Crystal, Symmetry, System, Theory, Remark, Result
V2MoGe6(001) slab, "C222, No. 21", 6.6 Å thick, PBEsol+DMFT, -, maximum dynamically screened moment of a d shell in the paramagnetic state 1.548 μB; largest instantaneous d-shell moment m_inst 2.413 μB; m*/m_band 2.160
IrSn, "P-3m1, No. 164", "Sb(Ir) center, site fraction 1/18", PET-OMAD-S (machine-learned potential), -, energy of substitution 1.25 eV
SrPdIn, P-62m, "(10-10) surface, 13.0 Å film", PBEsol, doubtful, N(E) within ~0.2 eV of EF 0.590 states/eV per atom
Zn2TeSe, Pmc21, -, PBEsol, -, polycrystalline shear wave velocity 2.133 km/s; Debye temperature from elastic wave velocities 242.5 K